- alpha-quartz SiO2 [P3221], Cd on Si's site, net spin 0 μB at charge 0 and 1 μB at charge -1: HISS (remark: it has rearranged away from the named sites; a lower electronic state was found; one vibration describes it poorly; such values missed their lab check) mean number of phonons emitted (Huang–Rhys factor) on relaxing in charge state 0 from the charge -1 geometry 72, effective phonon energy ħΩ in charge state 0, along the 0/-1 configuration coordinate 50 meV, mean number of phonons emitted (Huang–Rhys factor) on relaxing in charge state -1 from the charge 0 geometry 210, effective phonon energy ħΩ in charge state -1, along the 0/-1 configuration coordinate 24 meV